Within DFT (r2SCAN), an O atom (bonded to 2 In and 1 Zn; 3.09 Å from the defect) at interstitial H (charge +1; as a hydroxyl; nearest metals Zn at 2.5 Å, Zn at 2.5 Å, Zn at 2.7 Å, Zn at 2.7 Å and In at 2.8 Å) in amorphous In-Zn-O with In:Zn = 1:2 (remark: not checked against measurements; a learned potential made the glass; without the cell's charged background, about 0.2 eV higher per unit of positive charge; with the core hole its sign may differ) is found to have an O 1s XPS binding energy shift (initial-state approximation) referenced to the mean of all O sites in the defect-free film of -0.26 eV and an O 1s binding energy shift without final-state effects, relative to the same atom in the absence of the defect of -0.09 eV.

Within HSE06//r²SCAN+rVV10, a reconstructed α-cristobalite SiO₂(101) with NH₂, after adsorbing 4.9 HCl per nm² (1.63 nm² cell) (remark: the surface is metastable, as it has a lower form) is found to have a VBM of the upper half of the slab vs. vacuum of -7.73 eV and a lowest unoccupied state in the upper half of the slab, referenced to the vacuum level of -1.89 eV.

An ordered alloy with Te on 1 of 16 Si sites in Si (#227) (neutral Si15Te cell of symmetry R3m, in tension along [111], other stresses relaxed) was studied in HSE06 on r²SCAN geometries (remark: the cell distorts with no load, and only one orientation of that was followed; a metastable form, as the cell has a lower one with no load; on a coarse k-mesh that may miss the band edges), where its band gap at the r2SCAN peak stress (highest occupied to lowest unoccupied level, zero if the solute adds carriers) equals 0.00 eV.

Within DFT (r2SCAN), Mg at an Zr site in a-Cu₅₀Zr₅₀ (mean over sites) (remark: not checked against measurements; a learned potential made the glass; only 1 site gave a value) is found to have a substitutional defect formation energy (bulk Mg and bulk Zr reservoirs) of 0.15 eV.

AlCl₃* → AlCl₂* + Cl* on Al₃Ta(110), Al-terminated, 8.6 CH₃ nm⁻² precoverage (1.4 nm² cell) was studied in RPBE//rev-vdW-DF2 (remark: an adsorbed state may be short-lived; the layer has a lower arrangement that the search missed; no saddle was found on the path), where its ΔE_max of the proposed path vs. adsorbed reactant equals 3.10 eV.

A surface O atom (bonded to H and Zr; accepting an H bond from O; 0.8 Å above the adsorbate-free surface's top heavy atom) beside intact adsorbed BuOH on hydroxylated monoclinic ZrO₂(-111) surface (4.5 bridging OH/nm²) (coverage 0.75 per nm²) was studied in PBEsol ΔSCF on r²SCAN+rVV10 geometries (remark: its lab check passed, but had no case like this; a bond of the surface opens), where its O 1s binding energy (referenced to the vacuum level of the adsorbate-free surface, calibrated to one measured line) equals 535.95 eV and its O 1s CLS relative to the substrate component equals 1.12 eV.

Within rev-vdW-DF2 with spin-orbit coupling, a bilayer of GaSe-type Ga2SeTe (Se-Ga-Ga-Te from the bottom) on ZrSe2 in AbC AccA stacking (sites lettered from the bottom, anions in capitals, strained to a common lattice) (remark: not checked against measurements; rough, as the gap is nearly or fully closed) is found to have a valence band maximum at the Γ point with respect to the top-surface vacuum level of -4.666 eV, a projected weight of the highest-energy valence band state on layer 1 from the bottom of 0.00 %, a projected weight of the highest-energy valence band state on layer 2 from the bottom of 100 %, a conduction band edge at M with respect to the vacuum level above the slab of -4.679 eV, a fraction of the CBM probability density in layer 1 from the bottom of 99 % and a fraction of the CBM probability density in layer 2 from the bottom of 1 %.

a single interstitial Rh atom in a-ZrO₂ (Fermi level at mid-gap) was studied in DD-PBE0 on r²SCAN geometries (remark: not checked against measurements; a learned potential made the glass), where its charge state with the lowest formation energy equals 2 e.

Within optB88-vdW//rev-vdW-DF2, Al/Ru-terminated RuAl(110) with adsorbed H₂ (remark: the same calculation in rev-vdW-DF2 missed its lab check on binding energies) is found to have a G_ads (harmonic), 10 Pa, 200 °C of 0.25 eV, a G_ads (harmonic), 10 Pa, 300 °C of 0.44 eV and a G_ads (harmonic), 10 Pa, 400 °C of 0.63 eV.

Within HSE06 (partly with r²SCAN force constants) + T-matrix and Boltzmann transport, Ir_{C} in cubic diamond (C) (charge -1, no free-carrier scattering) (remark: the same calculation in r2SCAN missed its lab check on dopants that give free carriers; from a small supercell, whose images affect the defect strongly; the force constants are rough) is found to have a κL at 300 K with 1 × 10¹⁷ defects/cm³ of 2560 W/m-K, a lattice thermal conductivity (LTC) with 1 × 10^18 defects/cm^3 at T = 300 K of 2300 W/m-K, a kL (300 K, defect conc. 1e19 cm⁻³) of 1370 W/m-K and a κph (T = 300 K, N_def = 1 × 10²⁰ cm⁻³) of 381 W/m-K.

thermal ALD of Ni on Ni(111) from NiCp2, then H2O (doses: 10 Pa for 2 s then 100 Pa for 10 s, with 5 s purges) was studied in a mean-field microkinetic model on r²SCAN+rVV10//rev-vdW-DF2 (worse than guessing on published processes) (remark: this model missed its lab check; the model has no sink for the precursor's carbon, so any that stays limits growth; no sign that the precursor is stable), where its maximum ALD window temperature in a 50–400 °C scan equals 400 °C.

Within DFT (r2SCAN), an O atom (bonded to 1 In, 1 Ga and 1 Zn; to 2 In, 1 Ga and 1 Zn without the defect; 2.90 Å from the defect) at interstitial H (charge -1; as H on metal; nearest metals Zn at 1.7 Å, In at 1.9 Å, In at 2.2 Å, In at 2.8 Å and In at 3.2 Å) in amorphous oxide with a metal composition of In:Ga:Zn = 3:1:2 (remark: not checked against measurements; a learned potential made the glass; usually not the lowest form at this charge; without the cell's charged background, about 0.2 eV higher per unit of positive charge; with the core hole its sign may differ) is found to have an O 1s XPS binding energy shift (initial-state approximation) referenced to the mean of all O sites in the defect-free film of 0.48 eV and an O 1s binding energy shift without final-state effects, relative to the same atom in the absence of the defect of 0.13 eV.

Be on Ga's site next to interstitial H in β-Ga2O3 (C2/m) (charge +1, spin 1/2, on the Ga site with 4 O at a mean 1.84 Å, about C1 symmetry, nucleus: Ga with 4 O at 1.81 to 1.93 Å, 1.93 Å from the atom with the most spin) was studied in r²SCAN on HSE06 geometries, where its ⁶⁹Ga quadrupole coupling constant equals 27.7 MHz and its N↑ − N↓ in the atom's Voronoi cell equals -0.007 electrons.

B at an Nb site in a-NbN (mean over sites) was studied in DFT (r2SCAN) (remark: not checked against measurements; a learned potential made the glass), where its substitutional defect formation energy (bulk B and bulk Nb reservoirs) equals 2.35 eV.

Within rev-vdW-DF2//r²SCAN+rVV10, the etch step *OH + *OH → *O + H2O(g) (H2O forming from OH and a neighbouring OH; once the site has reacted with 2 HF) on adsorbate-free m-WO₃(001) (1.08 nm² cell) (remark: not checked against measurements; other bonds change too; the initial surface may have a lower form) is found to have a ΔE_rxn (separated products, best site found) of 0.56 eV.

gaseous [NbCl5]2 (name: niobium pentachloride dimer) was studied in binary-encounter-Bethe (BEB) theory on G0W0 levels//ωB97X-D3(BJ) (remark: not checked against measurements), where its k_ion (Maxwellian electrons, kBT = 2 eV) equals 7.7e-16 m³/s, its k_ion (Maxwellian electrons, kBT = 3 eV) equals 7.7e-15 m³/s, its k_ion (Maxwellian electrons, kBT = 5 eV) equals 5.6e-14 m³/s and its k_ion (Maxwellian electrons, kBT = 10 eV) equals 3e-13 m³/s.

Within hybrid DFT (HSE06), a Ba_{Hf}-F_{O} pair in monoclinic HfO₂ (in its lowest form at each charge) (remark: not checked against measurements) is found to have a defect relaxation volume in charge state -1 at EF = E_VBM of 18.4 Å^3, a relaxation volume for q = -1, EF at the CBM of 18.4 Å^3, a rate of change of the formation energy with equibiaxial tensile strain in (001), charge -1, Fermi level at the top of the valence band of -373 meV/% and a slope of defect formation energy vs. tensile strain, uniaxial stress along [100], charge -1, Fermi level at the valence band edge of -159 meV/%.

A C atom (in C2H5Zn; bonded to 3 H and C) of the adsorbed product of the step ZnEt2 → ZnEt* + Et* on clean Pt(111) (coverage 0.94 per nm²) was studied in r²SCAN ΔSCF on r²SCAN+rVV10 geometries (remark: not checked against measurements; the program warned about the relaxation's electronic state; the product may have lower forms), where its C 1s core-level shift vs. C bonded to 3 H and C in gaseous DEZ (adsorbate-free surface work function added) equals -0.92 eV, its initial-state part of the C 1s shift (relative to C bonded to 3 H and C in gaseous ZnEt2, after adding the adsorbate-free surface's work function) equals 0.91 eV and its final-state (screening) part of the C 1s shift (relative to C bonded to 3 H and C in gaseous ZnEt2, after adding the adsorbate-free surface's work function) equals -1.83 eV.

Within r²SCAN ΔSCF on r²SCAN+rVV10 geometries, an Al atom (bonded to 3 O, and to O of the surface) of intact adsorbed Al(OMe)3 on hydroxylated α-Al₂O₃(0001) slab carrying 15.3 bridging OH groups per square nanometer of surface (coverage 0.73 per nm²) (remark: its lab check passed, but had no case like this; its calibration, in a metal, may not carry over) is found to have an Al 2p3/2 binding energy (referenced to the vacuum level of the adsorbate-free surface, calibrated to one measured line) of 78.34 eV.

Au_{Al} in cubic ordered In₀.₂₅Al₀.₇₅As (#215) (an ordered alloy) was studied in r²SCAN with HSE06 band edges, where its zero-phonon transition energy for hole capture by the q = -2 defect equals 1.24 eV, its Franck–Condon shift for hole capture at charge -2 equals 0.14 eV, its average phonon energy for hole capture in charge state -2 equals 24 meV, its lower bound on the Huang–Rhys factor S for hole capture in charge state -2 equals 6.0, its classical activation energy for non-radiative capture of a hole by the defect with charge -2 equals 2.09 eV and its spectral width of the emission at T = 300 K (h⁺ capture, initial q = -2) equals 0.21 eV.

Within RPBE + harmonic transition-state theory on rescaled r²SCAN geometries and vibrations, Ar migration by the interstitial mechanism in ZrN (Fm-3m) (at rest Ar takes a site of N and pushes that atom out) (remark: not checked against measurements; the small cell strains the interstitial, raising its energy; the small cell strains the saddle, raising its energy; one saddle of the network is mostly a move of host atoms, with an assumed prefactor; most of the impurity would be trapped at vacancies, so a measured diffusivity would be lower) is found to have a log10 diffusivity (m²/s, T = 100 °C) of -27.2, a log10 diffusivity (m²/s, T = 400 °C) of -18.2, a log10 diffusivity (m²/s, T = 800 °C) of -14.1, an effective activation energy of diffusivity, −kB d(ln D)/d(1/T), at 400 °C of 1.49 eV and a log10 of the diffusion pre-exponential factor D0 (m²/s) at 400 °C of -7.1.

Within RPBE//rev-vdW-DF2, the reaction CH* → C* + H* on Si-terminated tetragonal WSi2(112) precovered with 12.1 O per nm² (1.24 nm² cell) (remark: not checked against measurements; the surface itself rearranges; the layer rearranges into a higher form than its reference, and a lower one may exist; may include a further rebuilding of the surface) is found to have a reaction energy with each species adsorbed separately of 0.64 eV.

Within LDA on r²SCAN+rVV10 geometries, (111)-oriented polar orthorhombic Hf₀.₅Zr₀.₅O₂ (space group Pca2_1) between short-circuited (0001)-oriented ruthenium electrodes (6 cation planes thick, ordered alloy, hcp Ru strained to fit the film, abrupt single-domain model, polarization counted from cubic fluorite, with In in place of all the outermost cations and 1/2 O removed for each outermost cation at its top interface, at the top electrode) (remark: the same calculation in r2SCAN+rVV10 missed its lab check; includes any change in the interface's bonding) is found to have an electron barrier change ΔΦn upon polarization switching (away from the electrode minus toward it) of -0.19 eV.

antipolar o-ZrO₂ (Pbca) with 3.12% Zn cation substitution compensated by 1.56% vacancies on the O sublattice (clamped to the polar phase's (111) plane at -2% biaxial strain, in its own lowest orientation, one quasi-random Zr31ZnO63 cell) was studied in DFT-PBEsol (remark: not checked against measurements), where its energy referenced to the polar Pca21 film equals -14.5 meV per formula unit.